r2SCAN-D4//ωB97X-D3(BJ) predicts that the gas-phase dissociative ionization e⁻ + WCl5(SMe) → WCl4(SMe)⁺ + Cl + 2 e⁻ (remark: not checked against measurements) has a 0 K thermochemical threshold energy of 10.12 eV.
ωB97M-V//ωB97X-D3(BJ) gives the gas-phase ion-pair formation e⁻ + CoCp2 → CoCp⁺ + Cp⁻ + e⁻ (remark: not checked against measurements; a ground state's spin is unsure) a 0 K thermochemical threshold energy of 8.47 eV.
PBE0-D3(BJ)//ωB97X-D3(BJ) predicts that the gas-phase dissociative ionization e⁻ + Ni(CO)2(NH3) → Ni(CO)(NH3) + CO⁺ + 2 e⁻ (remark: not checked against measurements) has a 0 K thermochemical threshold energy of 15.19 eV.
CCSD(T)//ωB97X-D3(BJ) gives the gas-phase dissociative ionization e⁻ + HfMe(NMe2) → HfMe + NMe2⁺ + 2 e⁻ (remark: not checked against measurements; the spin-orbit correction may lower a closed shell slightly too much; a ground state's spin is unsure; the ion is taken intact, though it has a lower isomer) a 0 K thermochemical threshold energy of 13.04 eV.
B2GP-PLYP-D3(BJ)//ωB97X-D3(BJ) predicts that the ionizing electron–GaH2(PH3) collision in the gas phase that yields the GaH2 cation, a neutral PH3 fragment and 2 free electrons (remark: not checked against measurements) has a 0 K thermochemical threshold energy of 7.45 eV.
ωB97M-V//ωB97X-D3(BJ) predicts that the gas-phase dissociative ionization e⁻ + WPhF5 → WF5⁺ + Ph + 2 e⁻ (remark: not checked against measurements) has a 0 K thermochemical threshold energy of 11.56 eV.
PBE0-D3(BJ)//ωB97X-D3(BJ) predicts that the dipolar dissociation (DD) channel e⁻ + RhClBr2 → Cl⁻ + [RhBr2]⁺ + e⁻ (gas phase) (remark: not checked against measurements; a ground state's spin is unsure) has a 0 K thermochemical threshold energy of 8.16 eV.
r2SCAN-D4//ωB97X-D3(BJ) predicts that the gas-phase dissociative electron attachment e⁻ + SiH2(OEt) → SiH2 + OEt⁻ (remark: not checked against measurements) has a 0 K thermochemical threshold energy of 2.33 eV.